{"compound": "methylated amorphous SiO₂ with 2.8 × 10¹⁴ Si-CH₃/cm² and 1.4 × 10¹⁴ OH/cm² (SiOCH model)", "system": "reaction O-H* + MoO2Br2 → O-MoO2Br* + HBr, lateral cell area 1.45 nm², under 10 Pa of gas", "method": "transition-state theory on optB88-vdW//r2SCAN+rVV10", "remark": "not checked against measurements; one patch of a glass that a learned potential made; the slab may have a lower form", "Arrhenius activation energy for desorption of the gaseous product at 250 °C [eV]": 0.29, "log10 k_des (k_des in s⁻¹) for the gaseous product at 250 °C": 11.9}